First-principles data

compound, symmetry, system, functional, density of states within about 0.4 eV of the Fermi level [states/eV per atom]
ordered Hf₀.₂₅Ti₀.₇₅Si, "Pm, monoclinic", "Ge at the Si position (site 4 of 4), 6.25% Ge-doped", DFT-PBE, 0.402
ScTiC₂, "R3̄m, rhombohedral", "Hf at the Sc position, 25% Hf-doped", DFT-PBEsol, 0.346